First-principles data

## orthorhombic YF₃ (Pnma)
DFT (r2SCAN) results
κ_lat along the a axis at room temperature from the phonon Boltzmann equation in r2SCAN: 4.99 W/m·K
lattice thermal conductivity along the b axis at room temperature (BTE, r2SCAN): 4.96 W/m·K
κL along c at room temperature (r2SCAN-BTE): 3.18 W/m·K
MFP below which phonons contribute 50% of κ_lat at room temperature (r²SCAN, BTE): 11.5 nm
κL (avg., isotopically pure, 300 K, r2SCAN-BTE): 4.38 W/m·K
four-phonon scattering rate of heat-carrying phonons normalized to their total rate at room temperature (Boltzmann equation, r2SCAN functional): 6.4 %